DFT results

YMg₁₄Bi (Amm2) / r2SCAN / electrons per atom (filled shells, Y 4d) 3.0 / band centre from the Fermi level (filled shells, Y 4d) -1.57 eV / electrons per atom (filled shells, Bi 6s) 1.8 / band centre from the Fermi level (filled shells, Bi 6s) -11.63 eV / electrons per atom (filled shells, Bi 6p) 4.3 / band centre from the Fermi level (filled shells, Bi 6p) -3.35 eV
Cs₄CuSb₂Cl₁₂ layered double perovskite / r2SCAN+U+rVV10 / electrons per atom (filled shells, Cs 5p) 6.0 / band centre from the valence band top (filled shells, Cs 5p) -7.25 eV / electrons per atom (filled shells, Cu 3d) 9.5 / band centre from the valence band top (filled shells, Cu 3d) -3.28 eV / electrons per atom (filled shells, Sb 5s) 1.9 / band centre from the valence band top (filled shells, Sb 5s) -7.69 eV
orthorhombic BaH₂ / r2SCAN / electrons per atom (filled shells, Ba 5p) 6.0 / band centre from the valence band top (filled shells, Ba 5p) -11.50 eV / electrons per atom (filled shells, H 1s) 1.7 / band centre from the valence band top (filled shells, H 1s) -0.90 eV
CuZr4Te8 (F-43m) / r2SCAN+rVV10 / electrons per atom (filled shells, Cu 3d) 9.8 / band centre from the Fermi level (filled shells, Cu 3d) -2.72 eV / electrons per atom (filled shells, Zr 4d) 2.9 / band centre from the Fermi level (filled shells, Zr 4d) -3.05 eV / electrons per atom (filled shells, Te 5s) 1.8 / band centre from the Fermi level (filled shells, Te 5s) -11.51 eV
Tl2CrNp2S6 (C2/m) / r2SCAN+rVV10 / electrons per atom (filled shells, Tl 6s) 1.9 / electrons per atom (filled shells, Tl 6p) 0.9 / electrons per atom (filled shells, Cr 3d) 4.6 / electrons per atom (filled shells, Np 6d) 2.1 / electrons per atom (filled shells, Np 5f) 4.0 / electrons per atom (filled shells, S 3p) 4.5
Ba₇Ga₄Ge₉ (Fmm2) / r2SCAN / electrons per atom (filled shells, Ge 4s) 1.5 / band centre from the Fermi level (filled shells, Ge 4s) -8.26 eV / electrons per atom (filled shells, Ge 4p) 3.3 / band centre from the Fermi level (filled shells, Ge 4p) -2.47 eV
Y₂Co₂In (C2/c) / r2SCAN / electrons per atom (filled shells, Y 4d) 2.1 / band centre from the Fermi level (filled shells, Y 4d) -1.82 eV / electrons per atom (filled shells, Co 3d) 7.9 / band centre from the Fermi level (filled shells, Co 3d) -1.89 eV / electrons per atom (filled shells, In 5s) 1.2 / band centre from the Fermi level (filled shells, In 5s) -6.02 eV
ErMnNi₄ (F4̄3m) / r2SCAN / electrons per atom (filled shells, Er 5d) 2.7 / band centre from the Fermi level (filled shells, Er 5d) -2.80 eV / electrons per atom (filled shells, Mn 3d) 5.5 / band centre from the Fermi level (filled shells, Mn 3d) -3.26 eV / electrons per atom (filled shells, Ni 3d) 8.8 / band centre from the Fermi level (filled shells, Ni 3d) -1.99 eV
CoTaS₄ (Pmn2₁) / r2SCAN+rVV10 / electrons per atom (filled shells, Co 3d) 7.6 / band centre from the valence band top (filled shells, Co 3d) -2.02 eV / electrons per atom (filled shells, Ta 5d) 3.7 / electrons per atom (filled shells, S 3p) 4.4 / band centre from the valence band top (filled shells, S 3p) -3.43 eV
U(HPO₃)₂ (P3̄m1) / r2SCAN+rVV10 / electrons per atom (filled shells, P 3p) 1.4 / band centre from the valence band top (filled shells, P 3p) -7.65 eV / electrons per atom (filled shells, O 2p) 4.9 / band centre from the valence band top (filled shells, O 2p) -5.08 eV
ordered Sr₀.₅Ca₀.₅YS₂ (P2/m) / r2SCAN / electrons per atom (filled shells, Y 4d) 2.1 / electrons per atom (filled shells, S 3p) 5.0 / band centre from the Fermi level (filled shells, S 3p) -5.03 eV
ScNb(PO₄)₂(SO₄) (Cc) / r2SCAN / electrons per atom (filled shells, S 3p) 1.2 / band centre from the valence band top (filled shells, S 3p) -6.86 eV / electrons per atom (filled shells, O 2p) 4.9 / band centre from the valence band top (filled shells, O 2p) -3.12 eV
C₃₀H₃₀CoF₆N₆O₂ (P1̄) / r2SCAN+rVV10 / electrons per atom (filled shells, C 2p) 2.5 / band centre from the valence band top (filled shells, C 2p) -6.20 eV / electrons per atom (filled shells, O 2p) 4.7 / band centre from the valence band top (filled shells, O 2p) -4.80 eV / electrons per atom (filled shells, F 2p) 5.0 / band centre from the valence band top (filled shells, F 2p) -7.59 eV
Pt₂Cu₃Ga (Pmm2) / r2SCAN / electrons per atom (filled shells, Ga 4p) 2.4 / band centre from the Fermi level (filled shells, Ga 4p) -4.77 eV
Ca₂Ru₂Rh₃B₄ (Fmmm) / r2SCAN / electrons per atom (filled shells, Ru 4d) 7.4 / band centre from the Fermi level (filled shells, Ru 4d) -2.78 eV / electrons per atom (filled shells, Rh 4d) 8.3 / band centre from the Fermi level (filled shells, Rh 4d) -2.72 eV / electrons per atom (filled shells, B 2p) 2.4 / band centre from the Fermi level (filled shells, B 2p) -3.65 eV
CeRu4B4 (I41/acd) / r2SCAN / electrons per atom (filled shells, B 2p) 2.3 / band centre from the Fermi level (filled shells, B 2p) -4.17 eV
Pt(NH3)4Cl2·4NH3 (P21/c) / r2SCAN+rVV10 / electrons per atom (filled shells, Pt 5d) 8.6 / band centre from the valence band top (filled shells, Pt 5d) -0.74 eV / electrons per atom (filled shells, N 2p) 4.3 / band centre from the valence band top (filled shells, N 2p) -5.06 eV / electrons per atom (filled shells, H 1s) 0.5 / band centre from the valence band top (filled shells, H 1s) -6.37 eV
K₂C₃O₅N₄ (P2₁/c) / r2SCAN / electrons per atom (filled shells, K 3p) 6.0 / band centre from the valence band top (filled shells, K 3p) -12.20 eV / electrons per atom (filled shells, C 2p) 2.1 / band centre from the valence band top (filled shells, C 2p) -4.99 eV / electrons per atom (filled shells, O 2p) 4.5 / band centre from the valence band top (filled shells, O 2p) -3.75 eV
CoGe₂ (C2/m) / r2SCAN / electrons per atom (filled shells, Co 3d) 8.0 / band centre from the Fermi level (filled shells, Co 3d) -1.93 eV / electrons per atom (filled shells, Ge 4s) 1.5 / band centre from the Fermi level (filled shells, Ge 4s) -8.63 eV / electrons per atom (filled shells, Ge 4p) 2.7 / band centre from the Fermi level (filled shells, Ge 4p) -4.23 eV
BaAl₂Sn₂ (Pnma) / r2SCAN / electrons per atom (filled shells, Ba 5p) 6.0 / band centre from the Fermi level (filled shells, Ba 5p) -14.55 eV / electrons per atom (filled shells, Al 3p) 2.1 / band centre from the Fermi level (filled shells, Al 3p) -3.70 eV / electrons per atom (filled shells, Sn 5s) 1.3 / band centre from the Fermi level (filled shells, Sn 5s) -7.89 eV
LaMn₂Ir₃ (P6/mmm) / r2SCAN / electrons per atom (filled shells, Ir 5d) 8.0 / band centre from the Fermi level (filled shells, Ir 5d) -2.87 eV
EuMn₂GeN (Cmcm) / r2SCAN / electrons per atom (filled shells, Eu 5d) 1.7 / band centre from the Fermi level (filled shells, Eu 5d) -3.00 eV / electrons per atom (filled shells, Eu 4f) 6.7 / band centre from the Fermi level (filled shells, Eu 4f) -0.38 eV / electrons per atom (filled shells, Mn 3d) 5.5 / band centre from the Fermi level (filled shells, Mn 3d) -2.85 eV
Zr₂BBi (P6₃/mmc) / r2SCAN / electrons per atom (filled shells, Zr 4d) 3.0 / band centre from the Fermi level (filled shells, Zr 4d) -2.15 eV / electrons per atom (filled shells, B 2p) 2.6 / band centre from the Fermi level (filled shells, B 2p) -1.92 eV / electrons per atom (filled shells, Bi 6s) 1.7 / band centre from the Fermi level (filled shells, Bi 6s) -11.41 eV
V₃CrIn₂C₂ (P3m1) / r2SCAN / electrons per atom (filled shells, In 5p) 2.3 / band centre from the Fermi level (filled shells, In 5p) -3.61 eV / electrons per atom (filled shells, C 2p) 3.3 / band centre from the Fermi level (filled shells, C 2p) -4.56 eV
BaLaS2 (R-3m) / r2SCAN+rVV10 / electrons per atom (filled shells, Ba 5p) 6.0 / band centre from the Fermi level (filled shells, Ba 5p) -14.18 eV / electrons per atom (filled shells, La 5d) 2.1 / electrons per atom (filled shells, La 4f) 0.2 / band centre from the Fermi level (filled shells, La 4f) -3.08 eV / electrons per atom (filled shells, S 3p) 4.9
La₂IrZn₅ (Cmcm) / r2SCAN / electrons per atom (filled shells, Zn 3d) 10 / band centre from the Fermi level (filled shells, Zn 3d) -7.36 eV
Ni₈ZnGe₂ (C2/m) / r2SCAN / electrons per atom (filled shells, Ni 3d) 8.9 / band centre from the Fermi level (filled shells, Ni 3d) -1.89 eV / electrons per atom (filled shells, Zn 3d) 10 / band centre from the Fermi level (filled shells, Zn 3d) -7.29 eV / electrons per atom (filled shells, Ge 4s) 1.5 / band centre from the Fermi level (filled shells, Ge 4s) -9.95 eV
HoCu₄Ag (F4̄3m) / r2SCAN / electrons per atom (filled shells, Ho 5d) 2.6 / band centre from the Fermi level (filled shells, Ho 5d) -2.73 eV / electrons per atom (filled shells, Cu 3d) 9.7 / band centre from the Fermi level (filled shells, Cu 3d) -3.13 eV / electrons per atom (filled shells, Ag 4d) 9.8 / band centre from the Fermi level (filled shells, Ag 4d) -5.14 eV
SrAu₇In₂Si₂ (C2/m) / r2SCAN / electrons per atom (filled shells, Si 3p) 3.2 / band centre from the Fermi level (filled shells, Si 3p) -4.43 eV
La₅Sn₂Se₂ (Cmce) / r2SCAN+rVV10 / electrons per atom (filled shells, La 5d) 2.2 / band centre from the Fermi level (filled shells, La 5d) -2.05 eV / electrons per atom (filled shells, La 4f) 0.1 / band centre from the Fermi level (filled shells, La 4f) -1.81 eV / electrons per atom (filled shells, Sn 5s) 1.3 / band centre from the Fermi level (filled shells, Sn 5s) -7.28 eV
ordered InAs₀.₈₇₅P₀.₁₂₅ (F4̄3m) / r2SCAN+rVV10 / electrons per atom (filled shells, In 5s) 1.0 / band centre from the valence band top (filled shells, In 5s) -5.90 eV / electrons per atom (filled shells, In 5p) 1.7 / electrons per atom (filled shells, As 4s) 1.5 / band centre from the valence band top (filled shells, As 4s) -10.62 eV / electrons per atom (filled shells, As 4p) 3.8
(NH₄)₂HgCl₄·H₂O (Pbam) / r2SCAN+rVV10 / electrons per atom (filled shells, N 2p) 4.2 / band centre from the valence band top (filled shells, N 2p) -7.47 eV / electrons per atom (filled shells, H 1s) 0.4 / band centre from the valence band top (filled shells, H 1s) -7.48 eV / electrons per atom (filled shells, Hg 5d) 9.9 / band centre from the valence band top (filled shells, Hg 5d) -5.14 eV